Computed values

Within rev-vdW-DF2, HfPtS3Te (P3m1) is found to have a volume of 22.6 Å³/atom.